Calculated properties

r²SCAN predicts that Pb2TiSiO6 (P4/mmm) (remark: doubtful) has a conduction-band effective mass of 0.65 m_0.